## diffusion of the pair of substitutional Cu and a vacancy on Co sites in bulk fluorite CoSi2
DFT-r2SCAN results
remark: not checked against measurements
activation energy for migration: 2.81 eV

## IrSi (space group Pnma), Na migration by the interstitial mechanism, axes b < a < c
optB86b-vdW on r²SCAN geometries results
remark: not checked against measurements
migration barrier Em (∥ [010]): 1.77 eV
activation energy for migration in three dimensions: 2.13 eV
solution energy at the highest saddle point, relative to bulk Na: 4.78 eV
true interstitial energy above the ground-state configuration on a host lattice site: 1.23 eV
direct interstitial hopping barrier (no intermediate substitutional configuration): 0.89 eV

## Ni2Al3 (space group P-3m1), Sb migration by the vacancy mechanism, on Al's site, paired with a vacancy of Al
PBEsol on r²SCAN geometries results
remark: not checked against measurements; an upper bound; activation energies built on it missed their lab check
activation energy for migration within the (001) plane: 1.35 eV
upper bound on the 3D migration barrier: 1.92 eV
maximum saddle-point energy of the dopant-moving jumps, with the lowest dopant–vacancy pair as zero: 1.14 eV

## diffusion of the Ti vacancy in bulk C54 TiSi2
rev-vdW-DF2 results
remark: the same calculation in r2SCAN missed its lab check
activation energy for migration: 3.67 eV

## diffusion of the pair of substitutional Ag and a vacancy on Ni sites along the Σ3 (111)[1-10] symmetric tilt grain boundary in CsCl-type NiAl
RPBE results
remark: not checked against measurements; a lower path may exist
ΔEm ([1-10]): 2.55 eV
ΔEm ([11-2]): 2.55 eV
lowest-direction migration energy relative to bulk: 0.22 eV
migration barrier in the easiest direction minus the bulk's, plus the segregation energy: -0.64 eV

## NbC (space group Fm-3m, #225), vacancy-mediated migration of lithium, substitutional on the Nb site, paired with V_Nb
RPBE on r²SCAN geometries results
remark: not checked against measurements; the ideal crystal is unstable in this method; activation energies built on it missed their lab check
activation energy for migration in three dimensions: 4.19 eV
maximum saddle-point energy of the dopant-moving jumps, with the lowest dopant–vacancy pair as zero: 1.74 eV

## Nb4N3 (space group I4/mmm, #139), diffusion of interstitial silver
optB86b-vdW on r²SCAN geometries results
remark: not checked against measurements
activation energy for migration within the (001) plane: 3.39 eV
upper bound on the 3D migration barrier: 4.13 eV
solution energy at the highest saddle point, relative to bulk Ag: 8.95 eV

## cubic Sc2O3, vacancy-mediated magnesium diffusion on the scandium sublattice, path: the lowest for long-range travel, charge -4
DFT-r2SCAN results
remark: the pair may not be bound; not checked against measurements
migration energy barrier: 2.41 eV